According to HSE06-D3(BJ) on r2SCAN+rVV10 geometries, a 3-layer stack of BN in Ab Bc Ab stacking (bottom-up stacking notation, uppercase anions) (remark: not checked against measurements) has a dipole potential step (upper vacuum relative to lower vacuum) of 0.0 mV and an out-of-plane 2D polarization (positive upward) of 0.000 pC/m.
According to ωB97M-V with measured sublimation enthalpies and rev-vdW-DF2's formation energy of the solid, the reaction WO2Cl2(g) + 5/3 Si3H8(g) → WSi2(s) + SiCl2(g) + 2 SiO(g) + 20/3 H2(g) (remark: this method missed its lab check) has a heat of reaction at 298 K (ΔH) of 0.38 eV.
At the r2SCAN+rVV10 level, wurtzite AlN with 8.33% Zn and 8.33% Hf on the cation sublattice ((0001) thin film under -2% biaxial strain, one quasirandom Al40Zn4Hf4N48 supercell, monodomain state) (remark: this method missed its lab check) shows a piezoelectric modulus d33,f of a laterally clamped film along the surface normal of 3.72 pm/V.
At the BEEF-vdW on rescaled rev-vdW-DF2 geometries level, a single silver solute atom on a substitutional site 2.4 Å below the (111) surface of aluminum (remark: the same calculation in rev-vdW-DF2 missed its lab check on pure metals) shows an energy to replace one aluminum atom with silver using the elemental solids as reservoirs of 0.26 eV and a segregation energy relative to the equivalent site 4.7 Å below the surface (negative if this site is favored) of -0.03 eV.
At the r2SCAN+rVV10 level, a free-standing (001) film of 6 cation layers cut from polar orthorhombic (Pca21) ZrO2 (polar axis c, with 2 × (O replaced by NH) on each face per 27 Å² cell, faces named by its polarization as cut) (remark: not checked against measurements; the film left that phase as it relaxed, and what it became depends on the search) shows a mean d(M–O_3c) at the P⁻ surface of 2.11 Å and a mean QTAIM charge of O coordinated by 3 cations at the negative-polarization surface of -1.33 e.
At the binary-encounter-Bethe (BEB) theory on Hartree-Fock orbitals with an ωB97M-V threshold level, gaseous CdMe (name: methylcadmium) (remark: not checked against measurements) shows a Maxwell-averaged electron ionisation rate coefficient ⟨σv⟩ at Te = 2 eV of 8.2e-16 m³/s, a Maxwell-averaged electron ionisation rate coefficient ⟨σv⟩ at Te = 3 eV of 4e-15 m³/s, a Maxwell-averaged electron ionisation rate coefficient ⟨σv⟩ at Te = 5 eV of 1.7e-14 m³/s and a Maxwell-averaged electron ionisation rate coefficient ⟨σv⟩ at Te = 10 eV of 6.7e-14 m³/s.
At the RPBE ΔSCF on r2SCAN+rVV10 geometries level, an N atom (bonded to N and O, and to Ru of the surface) of intact adsorbed N2O on bare Ru(0001) (coverage 0.99 per nm²) (remark: at best metastable, as a reacted form is lower) shows a N 1s core-level binding energy (CLBE, Fermi-level reference, aligned to one measured peak) of 399.11 eV.
According to HSE06-D3(BJ)//r2SCAN+rVV10, the etch step CCl4(g) → CCl3 (near the surface, with no covalent bond to it) + Cl (on 3 Mo) (CCl4 breaking its C-Cl bond) on monolayer MoS2, with one top S in 16 missing (1.40 nm² cell) (remark: not checked against measurements; the path was followed in a higher electronic state) has a forward activation barrier starting from the adsorbed reactant of 0.48 eV, a transition state energy with respect to the separated reactants of -0.10 eV, a reverse barrier of 1.12 eV and an overall activation energy, taken as the largest climb from any state to a later one of 0.48 eV.
According to r2SCAN, an O atom (bonded to 1 In, 1 Ga and 1 Zn; 3.78 Å from the defect) at interstitial H (charge +1; as a hydroxyl; nearest metals Ga at 2.5 Å, Zn at 2.6 Å, Zn at 2.7 Å, In at 2.7 Å and Zn at 3.1 Å) in amorphous InGaZnO4 (remark: such values missed their lab check; a learned potential made the glass) has a nuclear quadrupole coupling constant C_Q of ¹⁷O of 3.32 MHz and an EFG asymmetry parameter η of 0.80.
According to optB88-vdW//rev-vdW-DF2, the bond scission of adsorbed CH3N(CH)CH2CN(CH2)CH3 that gives CH3N(CH)CH2CN(CH)CH3* and H* on cobalt (0001) (remark: the same calculation in rev-vdW-DF2 missed its lab check; the program warned about an electronic state) has a transition-state energy relative to the adsorbed reactant of 0.41 eV.
According to LAK on r2SCAN geometries, an O atom (bonded to 3 In and 1 Zn; 3.00 Å from the defect) at interstitial H (charge -1; as H on metal; nearest metals In at 1.9 Å, In at 1.9 Å, Zn at 2.8 Å, Zn at 2.9 Å and In at 3.1 Å) in amorphous ternary oxide containing indium and zinc in a mole ratio of 5 to 1 (remark: such values missed their lab check; a learned potential made the glass; usually not the lowest form at this charge; includes a lasting rearrangement of the glass) has a nuclear quadrupole coupling constant C_Q of ¹⁷O of -1.71 MHz.
According to HSE06-D3(BJ)//r2SCAN+rVV10, the ligand transfer O* + SF4 → O-SF3* + F*, which hands F to a top Hf atom (originally bonded to 6 O) on clean m-HfO2(-111) (in-plane supercell area: 1.31 nm2) (remark: not checked against measurements) has an E(product) − E(separated reactants) of -1.88 eV and a reaction energy relative to the separated reactants, at the most favorable site found of -1.96 eV.
According to LAK ΔSCF on r2SCAN geometries, an N atom (bonded to 6 Ti at 2.08 to 2.33 Å; 3.0 Å from the defect's centre; 2.1 Å into the electrode from the electrode's outer plane) at O on N's site (4.3 Å into the electrode from the electrode's outer plane) in a stack of amorphous HfO2 between TiN(001) electrodes with 5.2 more O per nm² (remark: atoms' shifts narrowly missed their lab check; one small model of the interface; the stack has a lower, rebuilt form) has a N 1s core-electron binding energy (CEBE) from the Fermi level, with one-line calibration to experiment of 396.94 eV and a ΔEB(N 1s) relative to the electrode-interior average without the defect of -0.30 eV.
According to r2SCAN on r2SCAN+rVV10 geometries, a surface Al atom (bonded to 3 O; 0.5 Å below the surface's top heavy atom) of bare, unpassivated amorphous Al2O3 (remark: one small patch, and a learned potential made the glass) has an Al Bader charge (ground state) of 2.44 e and a Bader charge of Al with the core hole (hole charge included) of 2.86 e.
At the PW6B95-D3(BJ)//ωB97X-D3(BJ) level, a gas-phase ligand-exchange intermediate (reactants TaI5 + Al(CH3)2Cl, products TaClI4 + Al(CH3)2I) (singlet, both breaking and forming bonds present) (remark: not checked against measurements) shows a relative enthalpy at 298 K (vs. separated reactants) of -95.5 kJ mol⁻¹.
At the RPBE//rev-vdW-DF2 level, Si-terminated CoSi2(111) with an adsorbed I atom (remark: the same calculation in rev-vdW-DF2 missed its lab check on binding energies) shows a Gibbs free energy change on adsorption (harmonic) at 200 °C and 10 Pa of -0.99 eV, a Gibbs free energy change on adsorption (harmonic) at 300 °C and 10 Pa of -0.78 eV and a Gibbs free energy change on adsorption (harmonic) at 400 °C and 10 Pa of -0.58 eV.
According to r2SCAN+rVV10, a surface Ti atom (bonded to 5 O, and to O of the adsorbate; 0.5 Å below the adsorbate-free surface's top heavy atom) beside the adsorbed product of the step MoO2Cl* → MoO2* + Cl* (earlier: MoO2Cl2 dissociates at its bond to Cl) on bare anatase-phase TiO2 (101) substrate (at a coverage of 0.86/nm²) (remark: the product may have lower forms) has a min. Ti-O bond distance of 1.80 Å, a largest bonded Ti–O distance of 2.17 Å and a length of the Ti-O bond to the adsorbed species of 1.99 Å.
At the r2SCAN on r2SCAN+rVV10 geometries level, one NO molecule in non-crystalline Si4O5N2 (at one cell's bottleneck, in a ring of 7 Si, 4 N and 3 O atoms, centred 1.99 Å from the nearest atom of the undisturbed glass, closest contact N to N 2.38 Å) (remark: not checked against measurements; a learned potential made the glass; the search can miss sites where the gas takes an electron or reacts) shows a bottleneck energy of the easiest permeation path through the glass, relative to the permeant in vacuum of 1.22 eV and a diffusion energy barrier ΔE_diff (top of the easiest pathway through the glass, with the lowest-energy site as zero) of 1.35 eV.
At the HSE06 on r2SCAN geometries level, an In atom (bonded to 5 O; 3.84 Å from the defect) at interstitial H (charge +1; as a hydroxyl; nearest metals Ga at 2.4 Å, In at 2.6 Å, In at 2.9 Å, In at 3.1 Å and In at 3.3 Å) in amorphous 10:1:1 indium-gallium-zinc oxide (remark: such values missed their lab check, which had only other elements; a learned potential made the glass; includes a lasting rearrangement of the glass) shows a C_Q(¹¹⁵In) of 254 MHz.
According to HSE06, interstitial Ti in wurtzite GaN (space group P63mc) (charge +1, spin 3/2, about C3v symmetry, nucleus: Ga with 4 N at 1.92 to 1.95 Å, 4.08 Å from the atom with the most spin, mean of 3 alike) (remark: the ground state is unsure; the isotropic part lacks core polarization) has a ⁶⁹Ga A-tensor eigenvalue of least magnitude of -7.55 MHz, a ⁶⁹Ga principal hyperfine coupling constant (second largest in magnitude) of -8.06 MHz and a principal value of A(⁶⁹Ga) with the greatest magnitude of -9.58 MHz.
At the harmonic transition-state theory on RPBE//rev-vdW-DF2 level, CH2CCH* dissociation to CH2CC* + H* over ε-TaN(10-11) with N termination shows a base-10 logarithm of the forward reaction rate constant in s⁻¹ at 200 °C of 3.3, a base-10 logarithm of the forward reaction rate constant in s⁻¹ at 300 °C of 5.1, a base-10 logarithm of the forward reaction rate constant in s⁻¹ at 400 °C of 6.3 and a base-10 logarithm of the per-site reverse rate constant in s⁻¹ at 300 °C and unit coverages of 4.2.
At the CCSD(T)//ωB97X-D3(BJ) level, the gas-phase dissociation GeHMe → GeMe + H (remark: not checked against measurements) shows a 0 K bond dissociation energy of 2.92 eV.
According to RPBE ΔSCF on r2SCAN+rVV10 geometries, a C atom (bonded to H and 2 C) of intact adsorbed acetylacetone (enol) on Mo(110) with one threefold-site O atom per two top-layer Mo atoms (2×1 periodicity) (at a coverage of 0.89/nm²) (remark: its lab check passed, but had no case like this; at best metastable, as a reacted form is lower) has a C 1s core-level binding energy (CLBE, Fermi-level reference, aligned to one measured peak) of 284.26 eV.
According to ωB97M-V//ωB97X-D3(BJ), the gas-phase dissociative electron attachment e⁻ + BH2F → BHF⁻ + H (remark: not checked against measurements) has a thermodynamic energy threshold E_thr at 0 K of 4.10 eV.
At the binary-encounter-Bethe (BEB) theory on Hartree-Fock orbitals with an ωB97M-V threshold level, gaseous GaH(NMe2)2 (name: bis(dimethylamido)hydridogallium) (remark: not checked against measurements) shows a Maxwell-averaged electron ionisation rate coefficient ⟨σv⟩ at Te = 2 eV of 6.6e-16 m³/s, a Maxwell-averaged electron ionisation rate coefficient ⟨σv⟩ at Te = 3 eV of 4.3e-15 m³/s, a Maxwell-averaged electron ionisation rate coefficient ⟨σv⟩ at Te = 5 eV of 2.5e-14 m³/s and a Maxwell-averaged electron ionisation rate coefficient ⟨σv⟩ at Te = 10 eV of 1.3e-13 m³/s.
According to PBEsol on rescaled r2SCAN geometries, hexagonal MoP (space group P-6m2) (remark: not checked against measurements) has a bulk Sharvin conductance per unit area in the [0001] direction at 300 K of 0.758 ×10¹⁵ S/m².
At the r2SCAN level, rock salt AlN with Sc on 41.7% of the cation sites (stress-free, one quasi-random Al28Sc20N48 cell) (remark: the same calculation in r2SCAN+rVV10 missed its lab check) shows an E − Ewz of 24.6 meV per formula unit.
According to ωB97X-D3(BJ), gaseous MoCp2Cl2 has a total dipole moment of 7.45 D.
At the LDA level, Sr-doped antipolar orthorhombic Pbca HfO2 with 3.12% Sr on the cation sites and 1.56% charge-compensating O vacancies on the O sites (on a (001) polar-phase template at 0% epitaxial strain, in its own energetically favored orientation, one Hf31SrO63 quasirandom configuration) (remark: not checked against measurements) shows an energy difference from the polar Pca2_1 film, E − E_film(Pca2_1) of -16.0 meV per formula unit.
According to ωB97M-V without VV10//ωB97X-D3(BJ), gaseous Rh(PF3)3 (name: tris(trifluorophosphine)rhodium) (remark: not checked against measurements) has a mean static electronic polarizability ⟨α⟩ of 16.3 Å³.
At the a collision-limit estimate on ωB97M-V//PBE0-D3(BJ) level, the gas-phase reaction Co(C2Me2)(CO)2(NO) → Co(C2Me2)(CO)(NO) + CO (C2Me2: 2-butyne) (remark: not checked against measurements; the functionals disagree widely; spin-contaminated; at the collision or kT/h limit) shows a log10 of the upper limit to the high-pressure-limit rate constant (s⁻¹) at 400 °C of 13.1.
According to RPBE//rev-vdW-DF2, the elementary step CH3CH2CH2* → CH3CH2CH* + H* on the Si-terminated (011) surface of PtSi (axes b < a < c) (remark: not checked against measurements) has a ΔEr (each adsorbed species calculated separately) of 0.96 eV.